DFT results

compound & symmetry & method & shear modulus [GPa] & Young's modulus [GPa] & Poisson ratio & density [g/cm³] & hydrostatic bulk modulus [GPa] & universal anisotropy index \\
\hline
Sr6In5Al & Cmmm & r2SCAN & 20.0 & 49.4 & 0.24 & 4.73 & 31.1 & 2.1 \\
Y2NiPtC & P4/mmm & r2SCAN & 58.5 & 152 & 0.30 & 8.34 & 127 & 1.1 \\
MgPt2Ga & P4/mmm & r2SCAN & 74.4 & 195 & 0.31 & 13.5 & 171 & 0.44 \\
PbFCl-type LaSeF & - & r2SCAN & 41.3 & 107 & 0.30 & 6.35 & 87.7 & 0.25 \\
Sr3MgPt8 & R3m & r2SCAN & 53.7 & 143 & 0.33 & 13.3 & 139 & 0.12 \\
HfTaB3 & Cmcm & r2SCAN & 240 & 558 & 0.16 & 12.5 & 276 & 0.14 \\
Y4PTe2S & P2/m & r2SCAN+rVV10 & 50.0 & 124 & 0.24 & 5.55 & 79.4 & 0.94 \\
Bi3MnO7 & Pm & r2SCAN+U & 49.7 & 126 & 0.27 & 8.65 & 89.8 & 0.49 \\
SmRu2Ge2 & I4/mmm & r2SCAN & 69.1 & 178 & 0.29 & 9.20 & 141 & 0.14 \\
C6H6CoN8O4 & C2/c & r2SCAN+rVV10 & 16.6 & 42.1 & 0.27 & 2.17 & 25.3 & 2.0 \\
Pd2Se3 & Cmcm & r2SCAN+rVV10 & 15.6 & 40.6 & 0.30 & 6.57 & 28.8 & 3.6 \\
ZrAlSb2 & Amm2 & r2SCAN & 50.2 & 125 & 0.24 & 6.53 & 81.4 & 0.59 \\
Nb2Ni3Ga & P63/mmc & r2SCAN & 94.2 & 244 & 0.30 & 8.96 & 201 & 0.05 \\
Ca4Ta2O9 & P63/m & r2SCAN & 52.7 & 136 & 0.29 & 5.32 & 102 & 0.28 \\
AgCrSnSe2S2 & Imm2 & r2SCAN & 27.0 & 71.7 & 0.33 & 5.34 & 70.0 & 0.64 \\
Ba2Au2Bi3 & C2/m & r2SCAN+rVV10 & 22.3 & 58.4 & 0.31 & 10.1 & 50.1 & 0.45 \\
Ti3Cu4Ga2 & C2/m & r2SCAN & 68.7 & 177 & 0.28 & 7.14 & 133 & 0.44 \\
DyZnIn & P63/mmc & r2SCAN & 51.0 & 124 & 0.22 & 8.49 & 70.1 & 0.37 \\
Mg2Pd2Ga & Immm & r2SCAN & 31.3 & 84.3 & 0.35 & 6.35 & 87.0 & 2.4 \\
Ta2Pt9Ag & P4/mmm & r2SCAN & 93.2 & 249 & 0.33 & 19.7 & 251 & 0.38 \\
Y3Ni7B2 & P63/mmc & r2SCAN & 72.9 & 188 & 0.29 & 7.38 & 147 & 0.04 \\
Y3Mg9Ag2 & Immm & r2SCAN & 16.5 & 44.4 & 0.35 & 3.49 & 47.8 & 2.8 \\
Hf3PdPt2ZnIn2 & Amm2 & r2SCAN & 70.6 & 184 & 0.30 & 13.3 & 152 & 0.22 \\
CaAu2Al4Si & P4/nmm & r2SCAN & 49.5 & 128 & 0.29 & 6.29 & 100 & 0.37 \\